monoclinic InRuCaGe2 (P21/m, monoclinic), NM calculation by r²SCAN => formation enthalpy -0.4 eV atom⁻¹
hexagonal Ta4TiC4As (P63/mmc, hexagonal) by r²SCAN => formation enthalpy -0.7 eV atom⁻¹
monoclinic Ti2BaSe5 (P21/m, monoclinic) by r²SCAN => formation enthalpy -1.6 eV atom⁻¹
Sn2SbO6 (P-1) by r2SCAN+rVV10 => formation enthalpy -1.8 eV atom⁻¹
orthorhombic WYB4 (Cmmm, orthorhombic) by r²SCAN => formation enthalpy -0.6 eV atom⁻¹
monoclinic Mn3V2C3 (C2/m, monoclinic) by r²SCAN => formation enthalpy -0.3 eV atom⁻¹
tetragonal Sn5AlCa (P4/mmm, tetragonal) by r²SCAN => formation enthalpy -0.1 eV atom⁻¹
trigonal TaY2S5 (P-3, trigonal) by r2SCAN+rVV10 => formation enthalpy -1.9 eV atom⁻¹